HSE06 ΔSCF on r²SCAN+rVV10 geometries gives a surface Zr atom (bonded to 6 O, and to N of the adsorbate; 1.1 Å below the adsorbate-free surface's top heavy atom; one of 4 alike) beside the adsorbed product of the step Hf(NMe2)3* → Hf(NMe2)2* + NMe2* (earlier: Hf(NMe2)4 dissociates at its bond to NMe2) on bare monoclinic ZrO2(-111) (coverage 0.75 per nm²) (remark: its lab check passed, but had no case like this; its calibration, in a metal, may not carry over; the product may have lower forms; less sure for a transition metal in a compound) a binding energy E_b of the zirconium 3d5/2 level with respect to the vacuum level of the surface without adsorbates (calibrated to one measured line) of 186.64 eV.